r2SCAN-D4/SMD//B3LYP-D4 run on aqueous-phase scission of the silicon–oxygen bond in SiF3-OSi(OH)3 (a molecular model for SiO2) by the H2F3⁻ ion, 3 further explicit waters, etchant at 1 mol/L, associative path (remark: this method missed its lab check) finished: complexation free energy at 25 °C (reactant complex minus separated reactants) = -9.6 kJ mol⁻¹, activation free energy from the separated reactants to the first transition state (Si–F bond formation) at 25 °C = -4.0 kJ mol⁻¹, Gibbs free energy at 25 °C of adduct intermediate Int1 referenced to the infinitely separated reactants = -37.0 kJ mol⁻¹, ΔG(TS2, Si–F formation + H transfer) vs. separated reactants at 25 °C = -14.2 kJ mol⁻¹, G(INT2, adduct) − G(separated reactants) at 25 °C = -36.7 kJ mol⁻¹, ΔG(INT3, adduct) vs. separated reactants at 25 °C = -47.2 kJ mol⁻¹
ωB97M-V/SMD//B3LYP-D4 run on aqueous acid attack by H3O⁺ on cluster-modeled SiGe (GeH2(SiH3)-OH) with hydrolytic Ge-O bond rupture, 3 further explicit waters, etchant at 1 mol/L, associative path (remark: this method missed its lab check) finished: complexation free energy at 25 °C (reactant complex minus separated reactants) = 21.9 kJ mol⁻¹, Gibbs free energy difference ΔG at 25 °C of transition state 1 (Ge-O formation accompanied by H transfer) with respect to the sum of the isolated reactants = 32.3 kJ mol⁻¹, G(adduct intermediate) − G(separated reactants) at 25 °C = 20.7 kJ mol⁻¹, Gibbs free energy of the product complex relative to the separated reactants at 25 °C = 21.9 kJ mol⁻¹
ωB97M-V/SMD//B3LYP-D4 run on aqueous cleavage of the Ti-N bond of Ti(NH2)3-NHTi(NH2)3 (a cluster model of a nitrogen-rich nitride of Ti) by F⁻, 3 further explicit waters, etchant at 1 mol/L, a path on which the metal first binds the new group (remark: this method missed its lab check; includes the metal's uptake of water; the metal may hold too few waters; forms with a further bridge, which can be much lower, were left out) finished: complexation free energy at 25 °C (reactant complex minus separated reactants) = -262.9 kJ mol⁻¹, activation free energy from the separated reactants to the first transition state (Ti–F bond formation) at 25 °C = -249.8 kJ mol⁻¹, Gibbs free energy of the intermediate (bond intact, new non-water ligand on the metal) relative to the separated reactants at 25 °C = -303.3 kJ mol⁻¹, Gibbs free energy of the product complex relative to the separated reactants at 25 °C = -289.9 kJ mol⁻¹
ωB97M-V/C-PCM//B3LYP-D4 run on Si–Cl bond cleavage in SiCl3-Cl by HF2⁻ in aqueous solution, 3 further explicit waters, etchant at 1 mol/L, associative path (remark: this method missed its lab check) finished: complexation free energy at 25 °C (reactant complex minus separated reactants) = 37.3 kJ mol⁻¹, activation free energy from the separated reactants to the first transition state (Si–F bond formation) at 25 °C = 46.2 kJ mol⁻¹, G(adduct intermediate) − G(separated reactants) at 25 °C = -26.6 kJ mol⁻¹, Gibbs free energy of TS2 (Si–Cl bond cleavage) relative to the separated reactants at 25 °C = -18.7 kJ mol⁻¹, Gibbs free energy of the product complex relative to the separated reactants at 25 °C = -83.9 kJ mol⁻¹